Simulation summary

1. monoclinic NiPd3Pt4 in C2/m, neutral Ni-on-Pt antisite (next to 1 Ni, 7 Pd and 4 Pt), 32-atom cell: GGA-PBEsol electronic density of states near the Fermi level (within about 0.4 eV) 1.545 states/eV per atom, DOS spin polarization near EF -20.06 %, total magnetic moment per cell 8.373 μ_B, largest local spin magnetic moment μ_spin 0.805 μ_B
2. trigonal Bi4InSe7 in P-3m1, neutral Bi vacancy (site 2 of 2), 36-atom cell: optPBE-vdW (remark: doubtful: the average over energy may be far from the value at the Fermi level itself, and can even change the other way) electronic density of states near the Fermi level (within about 0.4 eV) 0.437 states/eV per atom